Task: estimate the DFT-r2SCAN result for GdRuB2 (Pnma).
Answer: formation energy -0.59 eV/atom

Task: estimate the DFT-r2SCAN result for Fe3Ir2Pt (P4/mmm).
Answer: formation energy -0.26 eV/atom

Q: What does DFT-r2SCAN give for Ba4AuIn (C2/c)?
A: The formation energy is -0.45 eV/atom.

Q: What does DFT-r2SCAN give for BaAgInSn2 (I-4m2)?
A: The formation energy is -0.43 eV/atom.

Q: What does DFT-r2SCAN give for LaPd2Si2 (P4/nmm)?
A: The formation energy is -0.94 eV/atom.

Q: What does DFT-r2SCAN give for Ba2Pt4AgGe3 (P-4m2)?
A: The formation energy is -0.70 eV/atom.

Q: What does DFT-r2SCAN give for Eu5Ta4O15 (P-3m1)?
A: The formation energy is -3.28 eV/atom.

Q: What does DFT-r2SCAN give for MgThSe3 (Cmcm)?
A: The formation energy is -1.81 eV/atom.

Task: estimate the r2SCAN+U result for Li2Co(PO4)F (Pnma).
Answer: formation energy -2.48 eV/atom

Q: What does DFT-r2SCAN give for Fe5Ni6Cu (Cmmm)?
A: The formation energy is -0.07 eV/atom.

Q: What does DFT-r2SCAN give for Co2RuGaC (P4/mmm)?
A: The formation energy is 0.00 eV/atom.

Task: estimate the r2SCAN+rVV10 result for As2TeI (R-3m).
Answer: formation energy -0.03 eV/atom

Task: estimate the DFT-r2SCAN result for Ba2AmTiO6 (Fm-3m).
Answer: formation energy -3.22 eV/atom

Q: What does DFT-r2SCAN give for BaNbO(IO3)5 (Cc)?
A: The formation energy is -0.99 eV/atom.

Task: estimate the DFT-r2SCAN result for YMg3Rh8 (R3m).
Answer: formation energy -0.41 eV/atom

Task: estimate the DFT-r2SCAN result for CaLa2Al2 (Cmmm).
Answer: formation energy -0.32 eV/atom

Task: estimate the DFT-r2SCAN result for CaYRh4Sn2 (P-6m2).
Answer: formation energy -0.66 eV/atom

Task: estimate the DFT-r2SCAN result for TbNi4P2 (P4_2/mnm).
Answer: formation energy -0.87 eV/atom

Q: What does r2SCAN+rVV10 give for Cs3MoS4 (Pnma)?
A: The formation energy is -1.25 eV/atom.

Q: What does DFT-r2SCAN give for MnPd6In3 (P21/m)?
A: The formation energy is -0.52 eV/atom.

Q: What does DFT-r2SCAN give for Ti2NiPd (Pmm2)?
A: The formation energy is -0.41 eV/atom.

Q: What does r2SCAN+rVV10 give for La3AgGeTe7 (P6_3)?
A: The formation energy is -1.24 eV/atom.

Q: What does DFT-r2SCAN give for Ca4MgNb3N8 (R-3m)?
A: The formation energy is -1.34 eV/atom.

Task: estimate the DFT-r2SCAN result for Ba3Rh7In2 (R-3m).
Answer: formation energy -0.33 eV/atom